First-principles data

Compound  Space group  System  Functional  Result
TiMoReS6  #8  2D sheet, 1 layer  r2SCAN+D3(BJ)  mean distance to the nearest neighbour 2.387 Å; height between the outermost atoms 3.061 Å; lattice constant a 3.191 Å; lattice constant b 16.72 Å
Hf4NbC2N3  Cm  (010) surface, 4.5 Å film  DFT-r2SCAN  mean distance to the nearest neighbour 2.186 Å; distance between the film's outermost nuclei 2.568 Å; shortest distance between two atoms 2.139 Å
Bi2Ti2O7  C2/m  (110) surface, 11.2 Å film  DFT-HSE06  mean distance to the nearest neighbour 1.865 Å; distance between the film's outermost nuclei 9.944 Å; shortest distance between two atoms 1.728 Å
Ru2Ni3Cu2  R-3m  (11-20) surface, 3.9 Å film  DFT-r2SCAN  mean distance to the nearest neighbour 2.379 Å; distance between the film's outermost nuclei 2.451 Å; shortest distance between two atoms 2.227 Å
Al2B2P3Sb  #160  (11-20)-oriented surface, 7.3 Å film  DFT-r2SCAN  mean distance to the nearest neighbour 2.114 Å; distance between the film's outermost nuclei 6.291 Å; shortest distance between two atoms 1.883 Å
YInSe2  #160  (11-20)-oriented surface, 6.1 Å film  DFT-HSE06  mean distance to the nearest neighbour 2.789 Å; distance between the film's outermost nuclei 5.104 Å; shortest distance between two atoms 2.718 Å
Al2Se5  #12  2D sheet, 2 layers  HSE06+D3  mean distance to the nearest neighbour 2.404 Å; height between the outermost atoms 10.03 Å; mean spacing of the layers 6.539 Å
Mg3RhAl3Si2  P-62m  (10-10) surface, 17.4 Å film  DFT-r2SCAN  mean distance to the nearest neighbour 2.594 Å; distance between the film's outermost nuclei 15.96 Å; shortest distance between two atoms 2.496 Å